Simulation summary

Crystal	Symmetry	Case	Method	Remark	Formation energy [eV]
orthorhombic CoGeTe	Pbca	neutral cobalt vacancy, 24-atom host supercell, chemical potentials taken from the elemental phases	HSE06	doubtful: it includes the strain energy of another functional's geometry	1.98
monoclinic C<sub>5</sub>Ta<sub>2</sub>WZr<sub>2</sub>	Cm	neutral zirconium vacancy (site 2 of 2), 30-atom host supercell, chemical potentials taken from the elemental phases	optB88-vdW	doubtful: it includes the strain energy of another functional's geometry	5.96
trigonal HfSe<sub>2</sub>Te<sub>2</sub>Zr	P3m1	neutral hafnium vacancy (next to 6 Te), 48-atom host supercell, chemical potentials taken from the elemental phases	SevenNet-0 (machine-learned potential)	doubtful: it includes the strain energy of another functional's geometry	2.95
Cu4Te2S	P21/m	neutral N interstitial, 28-atom cell, from the pure elements	r2SCAN	-	1.98